Calculated properties

Cs3P7 (P41) by r2SCAN -> fraction of the positive contribution to thermal expansion canceled by modes with negative Grüneisen parameters at 300 K (r2SCAN) 0.0 %